DFT results

r2SCAN run on HgBe2Te3 (Imm2), (010) surface finished: valence band maximum below the vacuum level = 5.5 eV
r2SCAN+U run on Cu3AuO2 (I4132), (111) surface finished: valence band maximum below the vacuum level = 5.3 eV
r2SCAN run on K3CuSn2Si2 (Pmmn), (010) surface finished: valence band maximum below the vacuum level = 2.3 eV
r2SCAN run on Y2Pd2O7 (Fd-3m), (110) surface finished: valence band maximum below the vacuum level = 3.8 eV
r2SCAN run on ordered Sr0.5Ca0.5MnBiH (No. 156), (11-20) surface finished: valence band maximum below the vacuum level = 4.1 eV
r2SCAN run on Ba4Pd2Ge (I-42d), (100) surface finished: valence band maximum below the vacuum level = 2.0 eV
r2SCAN run on La2ScAlO6 (No. 14), (11-2) surface finished: valence band maximum below the vacuum level = 6.1 eV
r2SCAN+rVV10 run on ordered Cd0.375Zn0.625Br2 (No. 10), (001) surface finished: valence band maximum below the vacuum level = 7.4 eV
r2SCAN run on fergusonite SmNbO4, (010) surface (remark: 4f levels left out) finished: valence band maximum below the vacuum level = 7.5 eV
r2SCAN+rVV10 run on CsAu (No. 225), (100) surface finished: valence band maximum below the vacuum level = 4.6 eV; vs experimental value: CsAu (Pm-3m): ionisation energy 4 eV (photoemission threshold)
r2SCAN run on CaAlTiN3 (No. 9), (010) surface finished: valence band maximum below the vacuum level = 4.2 eV
r2SCAN run on Sr3Ca2Ge2N6 (No. 12), (11-2) surface finished: valence band maximum below the vacuum level = 2.8 eV
r2SCAN run on wurtzite BAs, (10-10) surface finished: valence band maximum below the vacuum level = 4.8 eV
r2SCAN+U run on KMnFeO4 (No. 11), (001) surface finished: valence band maximum below the vacuum level = 1.6 eV
r2SCAN run on BeGa2ThN4 (No. 152), (10-18) surface finished: valence band maximum below the vacuum level = 4.3 eV
r2SCAN run on La3Ti2Ge4N11 (P4bm), (110) surface finished: valence band maximum below the vacuum level = 3.5 eV
r2SCAN run on LiBeF3 (No. 15), (110) surface finished: valence band maximum below the vacuum level = 9.5 eV
r2SCAN+rVV10 run on Tl2SrTiSe4 (No. 18), (011) surface finished: valence band maximum below the vacuum level = 5.3 eV
r2SCAN run on MgGa2N2 (R-3m), (10-14) surface finished: valence band maximum below the vacuum level = 4.0 eV
r2SCAN run on KTeO3 (No. 225), (111) surface finished: valence band maximum below the vacuum level = 4.6 eV
r2SCAN+rVV10 run on ordered Ge0.5Si0.5Se2 (No. 82), (100) surface finished: valence band maximum below the vacuum level = 5.9 eV
r2SCAN run on CuB6Se2 (No. 41), (010) surface finished: valence band maximum below the vacuum level = 4.4 eV
r2SCAN run on BiSn4PTe4 (No. 87), (001) surface finished: valence band maximum below the vacuum level = 4.4 eV
r2SCAN+rVV10 run on ordered Hg0.75Cd0.25Te (No. 215), (100) surface finished: valence band maximum below the vacuum level = 5.4 eV
r2SCAN+rVV10 run on HfTi3O8 (Cm), (010) surface finished: valence band maximum below the vacuum level = 7.2 eV
r2SCAN+rVV10 run on Li4BaSe3 (No. 166), (10-14) surface finished: valence band maximum below the vacuum level = 4.7 eV
r2SCAN run on BeCl2 (P213), (110) surface finished: valence band maximum below the vacuum level = 7.3 eV
r2SCAN run on Zr2TiO6 (P21/c), (211) surface finished: valence band maximum below the vacuum level = 6.8 eV
r2SCAN run on BaLa4Si3O13 (No. 11), (010) surface finished: valence band maximum below the vacuum level = 5.1 eV
r2SCAN+U run on β-CrO(OH) (No. 31), (010) surface finished: valence band maximum below the vacuum level = 4.7 eV
r2SCAN+rVV10 run on ordered In0.2Al0.8As (No. 20), (510) surface finished: valence band maximum below the vacuum level = 5.6 eV
r2SCAN run on Ti3SnO7 (P21/m), (110) surface finished: valence band maximum below the vacuum level = 5.9 eV